Simulation summary

Calculations on a surface Zr atom (bonded to 6 O, and to N of the adsorbate; 1.5 Å below the adsorbate-free surface's top heavy atom; one of 2 alike) beside the adsorbed product of the step O-H* + Zr(NEtMe)4 → O-Zr(NEtMe)3* + HNEtMe on hydroxylated monoclinic ZrO2(-111) surface (4.5 bridging OH/nm²) (adsorption density 0.75 nm⁻²) with r²SCAN ΔSCF on r²SCAN+rVV10 geometries (remark: its lab check passed, but had no case like this; its calibration, in a metal, may not carry over; the product may have lower forms; less sure for a transition metal in a compound) yield a core-level Zr 3d5/2 binding energy (from the vacuum level of the adsorbate-free surface, calibrated to one measured line) of 186.07 eV.